PBEsol (partly with r2SCAN force constants) + T-matrix and Boltzmann transport predicts that P_O in MgO (defect charge -1, concentration 1e20 cm⁻³, carrier-phonon scattering not included) (remark: the same calculation in r2SCAN missed its lab check on dopants that give free carriers; the defect's scattering is probably a little low) has a reduction of the lattice thermal conductivity at 300 K of 30 % and an added thermal resistivity at 300 K of 7.9 m K/kW.
HSE06 (partly with r2SCAN force constants) + T-matrix and Boltzmann transport gives Ge on C's site in 3C-SiC [F-43m] (charge +2, 2 unpaired electrons, no free-carrier scattering, 1e20 defects/cm³) (remark: the same calculation in r2SCAN missed its lab check on dopants that give free carriers; the defect's scattering is probably a little low; leaves out scattering by the defect's spin or reorientation; may not be converged in the phonon mesh; rough, as its electronic state depends on the k-points) a reduction of the lattice thermal conductivity at 300 K of 65 % and an added thermal resistivity at 300 K of 3.4 m K/kW.
HSE06 (partly with r2SCAN force constants) + T-matrix and Boltzmann transport predicts that a vacancy on P's site in GaP (defect charge +3, concentration 1e20 cm⁻³, carrier-phonon scattering not included) (remark: the same calculation in r2SCAN missed its lab check on dopants that give free carriers; the defect's scattering is probably a little low; a lower structure may have been missed; this charge state may not be the stable one) has a reduction of the lattice thermal conductivity at 300 K of 75 % and an added thermal resistivity at 300 K of 26 m K/kW.
HSE06 (partly with r2SCAN force constants) + T-matrix and Boltzmann transport gives Ca_Hf in baddeleyite-type HfO2 (q = -2, defect density 1×10²⁰ cm⁻³, without phonon-carrier scattering, orientational average) (remark: the same calculation in r2SCAN missed its lab check on dopants that give free carriers; the defect's scattering is probably a little low; the host's anharmonic force constants fit less well than usual) a reduction of the lattice thermal conductivity at 300 K of 11 % and an added thermal resistivity at 300 K of 9.9 m K/kW.
HSE06 (partly with r2SCAN force constants) + T-matrix and Boltzmann transport predicts that N_C in diamond (C) (defect charge -1, concentration 1e20 cm⁻³, carrier-phonon scattering not included) (remark: the same calculation in r2SCAN missed its lab check on dopants that give free carriers; from a small supercell, whose images affect the defect strongly) has a reduction of the lattice thermal conductivity at 300 K of 61 % and an added thermal resistivity at 300 K of 0.59 m K/kW.
PBEsol (partly with r2SCAN force constants) + T-matrix and Boltzmann transport predicts that C_i in Si (neutral, defect concentration 1 × 10²⁰ cm⁻³) (remark: the same calculation in r2SCAN missed its lab check; rough, as its electronic state depends on the k-points; rough, as it relaxed to another structure than r2SCAN's; that move may be an artifact of one k-point; rough, as its distortion may be an artifact of one k-point) has a reduction of the lattice thermal conductivity at 300 K of 63 % and an added thermal resistivity at 300 K of 13 m K/kW.
r2SCAN + T-matrix and Boltzmann transport gives Ni_In in cubic In2O3 (S6 site of the In sublattice, net charge +1, 1x10^20 defects per cm^3, ignoring scattering by free electrons and holes) (remark: this method missed its lab check on dopants that give free carriers; the defect's scattering is probably a little low; the change in the bonds probably reaches beyond the atoms calculated) a reduction of the lattice thermal conductivity at 300 K of 7.3 % and an added thermal resistivity at 300 K of 5.9 m K/kW.
r2SCAN + T-matrix and Boltzmann transport gives a vacancy on B's site in BN [No. 216] (defect charge -3, concentration 1e20 cm⁻³, carrier-phonon scattering not included) (remark: this method missed its lab check on dopants that give free carriers; the defect's scattering is probably a little low; a lower structure may have been missed; this charge state may not be the stable one) a reduction of the lattice thermal conductivity at 300 K of 46 % and an added thermal resistivity at 300 K of 1.0 m K/kW.
HSE06 (partly with r2SCAN force constants) + T-matrix and Boltzmann transport gives Fe on Al's site in wurtzite AlN [P63mc] (neutral, 5 unpaired electrons, 1e20 defects/cm³, averaged over directions) (remark: the same calculation in r2SCAN missed its lab check; leaves out scattering by the defect's spin or reorientation) a reduction of the lattice thermal conductivity at 300 K of 41 % and an added thermal resistivity at 300 K of 2.1 m K/kW.
r2SCAN + T-matrix and Boltzmann transport gives P_Al in AlSb (neutral, defect concentration 1 × 10²⁰ cm⁻³) (remark: this method missed its lab check) a reduction of the lattice thermal conductivity at 300 K of 69 % and an added thermal resistivity at 300 K of 35 m K/kW.
PBEsol (partly with r2SCAN force constants) + T-matrix and Boltzmann transport gives O on As's site in zinc-blende GaAs [F-43m] (neutral, 1 unpaired electron, O relaxed off the site, 1e20 defects/cm³) (remark: the same calculation in r2SCAN missed its lab check; leaves out scattering by the defect's spin or reorientation; rough, as it relaxed to another structure than r2SCAN's; that move may be an artifact of one k-point) a reduction of the lattice thermal conductivity at 300 K of 34 % and an added thermal resistivity at 300 K of 14 m K/kW.
HSE06 (partly with r2SCAN force constants) + T-matrix and Boltzmann transport predicts that Sb_Ga in GaN (uncharged defects at 1E20/cm3, mean over crystal directions) (remark: the same calculation in r2SCAN missed its lab check) has a reduction of the lattice thermal conductivity at 300 K of 62 % and an added thermal resistivity at 300 K of 6.7 m K/kW.
HSE06 (partly with r2SCAN force constants) + T-matrix and Boltzmann transport gives Mg_i in AlAs (defect charge +2, concentration 1e20 cm⁻³, carrier-phonon scattering not included) (remark: the same calculation in r2SCAN missed its lab check on dopants that give free carriers; the defect's scattering is probably a little low) a reduction of the lattice thermal conductivity at 300 K of 48 % and an added thermal resistivity at 300 K of 9.1 m K/kW.
HSE06 (partly with r2SCAN force constants) + T-matrix and Boltzmann transport predicts that Li_Al in alpha-Al2O3 [No. 167] (q = -2, defect density 1×10²⁰ cm⁻³, without phonon-carrier scattering, orientational average) (remark: the same calculation in r2SCAN missed its lab check on dopants that give free carriers; the defect's scattering is probably a little low) has a reduction of the lattice thermal conductivity at 300 K of 10 % and an added thermal resistivity at 300 K of 3.1 m K/kW.
PBEsol (partly with r2SCAN force constants) + T-matrix and Boltzmann transport predicts that F on O's site in ZnInGaO4 [R3m] (ordered model, (1 Ga + 3 Zn)-coordinated O site, charge +1, no free-carrier scattering, 1e20 defects/cm³, averaged over directions) (remark: the same calculation in r2SCAN missed its lab check on dopants that give free carriers; the defect's scattering is probably a little low; the real, disordered material conducts heat much less well; probably a little high, from the phonon mesh) has a reduction of the lattice thermal conductivity at 300 K of 13 % and an added thermal resistivity at 300 K of 6.5 m K/kW.
PBEsol (partly with r2SCAN force constants) + T-matrix and Boltzmann transport predicts that Cl_P in cubic BP (defect charge +2, concentration 1e20 cm⁻³, carrier-phonon scattering not included) (remark: the same calculation in r2SCAN missed its lab check on dopants that give free carriers; from a small supercell, whose images affect the defect strongly) has a reduction of the lattice thermal conductivity at 300 K of 64 % and an added thermal resistivity at 300 K of 3.6 m K/kW.
r2SCAN + T-matrix and Boltzmann transport predicts that Ca_Sn in rutile SnO2 (q = -2, defect density 1×10²⁰ cm⁻³, without phonon-carrier scattering, orientational average) (remark: this method missed its lab check on dopants that give free carriers; the defect's scattering is probably a little low) has a reduction of the lattice thermal conductivity at 300 K of 20 % and an added thermal resistivity at 300 K of 5.3 m K/kW.
r2SCAN + T-matrix and Boltzmann transport gives Be_Ge in Ge (defect charge -2, concentration 1e20 cm⁻³, carrier-phonon scattering not included) (remark: this method missed its lab check on dopants that give free carriers) a reduction of the lattice thermal conductivity at 300 K of 22 % and an added thermal resistivity at 300 K of 4.7 m K/kW.
r2SCAN + T-matrix and Boltzmann transport predicts that Si_Be in wurtzite BeO (uncharged defects at 1E20/cm3, mean over crystal directions) (remark: this method missed its lab check) has a reduction of the lattice thermal conductivity at 300 K of 65 % and an added thermal resistivity at 300 K of 5.2 m K/kW.
r2SCAN + T-matrix and Boltzmann transport gives Cu_Al in zinc-blende AlP [No. 216] (defect charge -2, concentration 1e20 cm⁻³, carrier-phonon scattering not included) (remark: this method missed its lab check on dopants that give free carriers; the defect's scattering is probably a little low) a reduction of the lattice thermal conductivity at 300 K of 52 % and an added thermal resistivity at 300 K of 10 m K/kW.
PBEsol (partly with r2SCAN force constants) + T-matrix and Boltzmann transport predicts that V on Si's site in beta-Si3N4 [P63/m] (charge -1, 2 unpaired electrons, no free-carrier scattering, 1e20 defects/cm³, averaged over directions) (remark: the same calculation in r2SCAN missed its lab check on dopants that give free carriers; the defect's scattering is probably a little low; leaves out scattering by the defect's spin or reorientation; this method makes the pure crystal's conductivity far too high; a defect's relative effect may be much too large) has a reduction of the lattice thermal conductivity at 300 K of 58 %.
HSE06 (partly with r2SCAN force constants) + T-matrix and Boltzmann transport predicts that Al_In in InAs (neutral, defect concentration 1 × 10²⁰ cm⁻³) (remark: the same calculation in r2SCAN missed its lab check) has a reduction of the lattice thermal conductivity at 300 K of 23 % and an added thermal resistivity at 300 K of 11 m K/kW.
r2SCAN + T-matrix and Boltzmann transport gives Al on B's site in cubic BAs [F-43m] (neutral, 1e20 defects/cm³) (remark: this method missed its lab check) a reduction of the lattice thermal conductivity at 300 K of 87 % and an added thermal resistivity at 300 K of 4.5 m K/kW.
PBEsol (partly with r2SCAN force constants) + T-matrix and Boltzmann transport predicts that Zr on Ga's site in α-Ga2O3 [R-3c] (charge +1, no free-carrier scattering, 1e20 defects/cm³, averaged over directions) (remark: the same calculation in r2SCAN missed its lab check on dopants that give free carriers; the defect's scattering is probably a little low) has a reduction of the lattice thermal conductivity at 300 K of 7.7 % and an added thermal resistivity at 300 K of 5.5 m K/kW.